Calculated properties

1. Mo(CO)₆/α-quartz SiO₂(0001) (bare, Si–O–Si-terminated), coverage 0.70 per nm², intact: RPBE-D3//r2SCAN+rVV10 (remark: not checked against measurements) E_ads (negative for stable adsorption) -0.39 eV